Computed values

At the v2-sregTM level, the neutral Y vacancy in barium magnesium yttrium selenide Ba$_{3}$MgY$_{3}$Se$_{8}$ (space group R$\bar{3}$m, rhombohedral) (30-atom cell) shows a mean density of states in a window of roughly ±0.4 eV centred on E$_{F}$ of 0.312 states/eV per atom.
According to r2SCAN+rVV10, a sheet of Fe2Ga2S5 (space group P-3m1) (1 layer) (remark: not the ground state) has a computed E$_{gap}$ of 0.38 eV.